| Formula | Symmetry | Case | Method | Substitution energy [eV] |
|---|---|---|---|---|
| Na1 P2 S6 Sc1 | Fdd2 | substitutional Bi on the S site (site 2 of 3), site fraction 1/24 | r2SCAN+D3(BJ) | 2.70 |